First-principles data

We ran r²SCAN ΔSCF on HSE06 geometries on a Hf atom (bonded to 1 H at 1.95 Å and 7 O at 2.02 to 2.35 Å; bonded to the added H; 1.0 Å into the orthorhombic HfO2 from the interface) at interstitial H (charge -1; 1.1 Å into the orthorhombic HfO2 from the interface) in a stack of orthorhombic HfO2(100) on amorphous SiO2 (remark: atoms' shifts narrowly missed their lab check; one small model of the interface; the frozen core made Hf's shifts 21% too large in test molecules) and found that its core-level Hf 4f binding-energy shift (relative to the mean line inside the orthorhombic HfO2 without the defect) is -0.57 eV.

We ran r²SCAN ΔSCF on HSE06 geometries on a Hf atom (bonded to 1 H at 2.00 Å and 6 O at 2.06 to 2.28 Å; bonded to the added H; 4.8 Å into the amorphous Hf0.5Zr0.5O2 from the SiO2/Hf0.5Zr0.5O2 interface nearest the channel's upper face) at interstitial H (charge -1; 4.4 Å into the amorphous Hf0.5Zr0.5O2 from the SiO2/Hf0.5Zr0.5O2 interface nearest the channel's lower face) in a stack of Hf0.5Zr0.5O2/SiO2 gate stack on Si(001) (remark: atoms' shifts narrowly missed their lab check; one small model of the interface; includes a wider rearrangement of the stack; without the defect, a final state kept from drawing electrons into an empty level; a final state kept from drawing electrons into an empty level; the frozen core made Hf's shifts 21% too large in test molecules; not converged with the cell's size) and found that its core-level Hf 4f binding-energy shift (relative to the same atom without the defect) is -0.45 eV.